DFT results

At the LDA level, Co (Fm-3m) shows a bulk elastic modulus of 264 GPa. As measured, it has a bulk modulus of 187 GPa (fcc).